Simulation summary

- cubic RuSi [Pm-3m], vacancy-mediated migration of gold, occupying the Si lattice site, associated with a missing Si atom: r2SCAN gold Bader net charge in the minimum-energy state -0.44 e, magnetic moment of Au in the lowest-energy state 0 μB, relaxation volume in the lowest-energy state 1.7 Å^3, shortest Au-Ru distance in the lowest-energy state 2.60 Å, shortest Au-Si distance in the lowest-energy state 2.91 Å
- H-saturated Ge(100)-2×1 (two H per dimer, one on each Ge), band of the rock of CH3 bonded to C (mixed with the rock of CH2 bonded to C and N; the 2nd highest in wavenumber of 3 such; one mode per cell) at the reacting site after the step Ge-H* + Hf(NEtMe)4 → Ge-Hf(NEtMe)3* + HNEtMe, 1.3 nm² surface cell: PBEsol (remark: not checked against measurements; the product may have lower forms) IR intensity per cell with the field normal to the surface 0.1 km/mol
- Mo/V(110), single adatom at a close-packed step: PBEsol (remark: the adatom is metastable, as it's lower once it enters or rearranges the surface) energy at the lower step edge relative to the terrace -1.095 eV
- a-InGaZnO (In:Ga:Zn = 1:3:6), O atom (bonded to 2 In and 2 Zn; 3.77 Å from the defect) at an O vacancy with one H 4.0 Å away (charge -1; as H on metal; the missing O was bonded to 2 Ga and 2 Zn; the metals nearest to the vacant site are Ga at 1.3 Å, Zn at 1.8 Å, Zn at 2.0 Å, Zn at 3.1 Å and Ga at 3.6 Å): r2SCAN (remark: not checked against measurements; a learned potential made the glass; metals trap two of the electrons, and in HSE06 such forms are almost never as stable as charge +1; includes a lasting rearrangement of the glass; without the cell's charged background, about 0.2 eV higher per unit of positive charge; with the core hole its sign may differ) O 1s XPS binding energy shift (initial-state approximation) referenced to the mean of all O sites in the defect-free film -0.27 eV, initial-state ΔBE(O 1s) vs. the same atom without the defect -0.04 eV
- near-interface regular Al–O bond, a-Al<sub>2</sub>O<sub>3</sub> on a-SiO<sub>2</sub>, 0.1 Å into the amorphous Al2O3 from interface 2, total charge 0, reaction: Al-O + H2 → Al-H + H-O: HISS (remark: one path at one site in one model; the bonds that change differ from those named; more than one step, with one saddle converged; not checked against measurements) transition-state energy relative to the isolated neutral site and gas-phase H<sub>2</sub> 2.61 eV
- post-reactive complex for MoH(O)<sub>2</sub>I + SiH<sub>4</sub> → MoH<sub>2</sub>(O)<sub>2</sub> + SiH<sub>3</sub>I (ligand exchange, gas phase), total electron spin 0: ωB97X-D3(BJ) silicon–iodine distance for the bond that the reaction forms 2.46 Å, Mayer bond order of the Si–I bond formed in the reaction 1.00
- antipolar Pbca-ZrO<sub>2</sub> with 12.5% of the host cations replaced by lanthanum and 3.12% of the oxygen sites left vacant to compensate, coherent with the (001) plane of the polar phase at +2% biaxial strain, in its own most stable orientation, one SQS supercell (Zr<sub>28</sub>La<sub>4</sub>O<sub>62</sub>): r2SCAN (remark: not checked against measurements; the polar phase is strongly distorted) energy relative to the polar orthorhombic Pca2_1 film -11.8 meV per formula unit
- short-circuited HfN(111)/HfO<sub>2</sub>(001)/HfN(111) capacitor with a polar Pca2_1 film and N-terminated electrodes, 8 cation planes thick, rock-salt HfN strained to fit the film, abrupt single-domain model, polarization counted from cubic fluorite, at the interface that the polarization points away from: r²SCAN+rVV10 (remark: not checked against measurements; the electrode is strained by up to 5.8%; an electrode reconstructed; the film reconstructed here) area-normalized count of contacts between Hf in the film and Hf in the electrode 14.0 per nm², closest-contact distance d<sub>min</sub> from film-side Hf to electrode-side Hf 3.09 Å, ⟨d⟩ of Hf(film)–Hf(electrode) contacts 3.75 Å
- intermediate in the gas-phase reaction IrCl3 + SiH2Cl2 → Ir(SiHCl2)Cl2 + HCl, triplet, whose only reacting bonds are the old Ir-Cl and the new Ir-Si: ωB97X-D3(BJ) length of the Ir–Cl bond that is cleaved in the reaction 2.24 Å, Mayer bond order of the Ir–Cl bond broken in the reaction 1.00, length of the H–Si bond that is cleaved in the reaction 2.14 Å, Mayer bond order of the H–Si bond broken in the reaction 0.17, iridium–silicon distance for the bond that the reaction forms 2.35 Å, Mayer bond order of the Ir–Si bond formed in the reaction 0.83
- the intermediate in the aqueous cleavage of the Si-N bond of Si(NHSiH3)(NH2)2-NH2 (a cluster model of silicon nitride) by H2PO4⁻, 3 further explicit waters, etchant at 1 mol/L, associative path; at this point: adduct: B3LYP-D4/C-PCM r(Si–N_leaving) 2.057 Å, d(Si–O) of the new bond 1.772 Å, angle between the newly formed bond and the leaving-group bond 178 deg
- amorphous In-Zn oxide (In:Zn = 1:2), O atom (bonded to 2 In and 2 Zn; 2.77 Å from the defect) at an O vacancy holding one H (charge +1; as H on metal; the missing O was bonded to 2 In and 2 Zn; nearest metals Zn at 1.9 Å, In at 2.1 Å, In at 2.2 Å, Zn at 2.7 Å and Zn at 3.4 Å): LAK on r²SCAN geometries (remark: such values missed their lab check; a learned potential made the glass; includes a lasting rearrangement of the glass) oxygen-17 quadrupolar coupling C_Q 2.50 MHz
- 4H-SiC [P63mc], V on C's site, 4H polytype, quasi-cubic (k) C site, neutral, 3 unpaired electrons, V relaxed off the site, like an interstitial beside a vacancy: PBEsol (partly with r²SCAN force constants) + T-matrix (remark: not checked against measurements; leaves out scattering by the defect's spin or reorientation; from a small supercell, whose images affect the defect strongly) frequency of the lowest phonon-scattering resonance, sharp or broad, determined from scattering phase shifts 5.1 THz